Computed values

Q: What does HSE06, on the structure from r²SCAN, of the electrons alone, at long wavelengths give for Ba(ClO2)2 (Imm2)?
A: The birefringence in HSE06 is 0.263 and the refractive index in HSE06 is 1.623.

Task: estimate the HSE06, on the structure from r²SCAN, of the electrons alone, at long wavelengths result for lead(II) thiocyanate (P-4m2).
Answer: birefringence in HSE06 0.695 and refractive index in HSE06 2.111

Task: estimate the HSE06, on the structure from r²SCAN+rVV10, of the electrons alone, at long wavelengths result for rock-salt SrTe (Fm-3m).
Answer: birefringence in HSE06 0.000 and refractive index in HSE06 2.306
When it is measured, the refractive index is 2.408 (at 589 nm).

Task: estimate the HSE06, on the structure from r²SCAN, of the electrons alone, at long wavelengths result for LiC2O2 (I-4).
Answer: birefringence in HSE06 0.398 and refractive index in HSE06 1.747

Q: What does HSE06, on the structure from r²SCAN, of the electrons alone, at long wavelengths give for tellurium dioxide (TeO$_2$) (Fdd2)?
A: The birefringence in HSE06 is 0.430 and the refractive index in HSE06 is 2.052.
When TeO2 (P41212) is measured, the refractive index is 2.26 (at 633 nm). When TeO2 (tellurite, Pbca) is measured, the size of the birefringence is 0.35 (single crystal, at 671 nm).

Task: estimate the HSE06, on the structure from r²SCAN, of the electrons alone, at long wavelengths result for silver niobate (AgNbO$_3$) (R3c).
Answer: birefringence in HSE06 0.120 and refractive index in HSE06 2.330

Task: estimate the HSE06, on the structure from r²SCAN, of the electrons alone, at long wavelengths result for CaTa$_2$(BO$_3$)$_4$ (P$\bar{1}$).
Answer: birefringence in HSE06 0.228 and refractive index in HSE06 1.782

Q: What does HSE06, on the structure from r²SCAN, of the electrons alone, at long wavelengths give for half-Heusler lithium zinc arsenide?
A: The birefringence in HSE06 is 0.000 and the refractive index in HSE06 is 3.107.

Task: estimate the HSE06, on the structure from r²SCAN+rVV10, of the electrons alone, at long wavelengths result for AgAu3Se2 (R-3m).
Answer: birefringence in HSE06 0.368 and refractive index in HSE06 3.036

Q: What does HSE06, on the structure from r²SCAN, of the electrons alone, at long wavelengths give for MgTa2(BO3)4 (P-1)?
A: The birefringence in HSE06 is 0.211 and the refractive index in HSE06 is 1.824.

Task: estimate the HSE06, on the structure from r²SCAN, of the electrons alone, at long wavelengths result for calcium chlorite (Ca(ClO$_2$)$_2$) (C2).
Answer: birefringence in HSE06 0.199 and refractive index in HSE06 1.590

Task: estimate the HSE06, on the structure from r²SCAN, of the electrons alone, at long wavelengths result for aluminum monoxycarbide (Al$_2$CO) (R$\bar{3}$m).
Answer: birefringence in HSE06 0.008 and refractive index in HSE06 2.306
In experiments on Al2CO (hexagonal, P63mc), the refractive index is 2.11 (at 589 nm, in the basal plane).

Q: What does HSE06, on the structure from r²SCAN, of the electrons alone, at long wavelengths give for NaBi(CO3)2 (R-3)?
A: The birefringence in HSE06 is 0.331 and the refractive index in HSE06 is 1.788.

Q: What does HSE06, on the structure from r²SCAN, of the electrons alone, at long wavelengths give for cubic CdO2 (Pa-3)?
A: The birefringence in HSE06 is 0.000 and the refractive index in HSE06 is 1.871.

Task: estimate the HSE06, on the structure from r²SCAN, of the electrons alone, at long wavelengths result for RbTlC$_4$O$_4$ (C2/m).
Answer: birefringence in HSE06 0.300 and refractive index in HSE06 1.721

Q: What does HSE06, on the structure from r²SCAN, of the electrons alone, at long wavelengths give for NaTa(BO$_3$)$_2$ (R$\bar{3}$c)?
A: The birefringence in HSE06 is 0.242 and the refractive index in HSE06 is 1.759.